## HCl* → Cl* + H* on NiSi$_{2}$(111), Si termination, Ni precoverage 15.6 nm⁻², slab cell with a surface area of 1.15 nm²
r2SCAN+rVV10//rev-vdW-DF2 results
remark: the same calculation in rev-vdW-DF2 missed its lab check on clean surfaces' barriers
forward activation barrier from the adsorbed reactant: 0.09 eV
reverse activation barrier from the separately adsorbed products: 0.70 eV
energy of the activated complex relative to the reactant in the gas phase: -0.42 eV

## reaction Al(dmap)Cl* → AlCl* + dmap* on Al/Cu-terminated η2-CuAl(001) (axes b < c < a), dmap: 1-dimethylamino-2-propoxide
RPBE//rev-vdW-DF2 results
remark: DFT didn't follow the whole path
forward activation barrier from the adsorbed reactant: 1.31 eV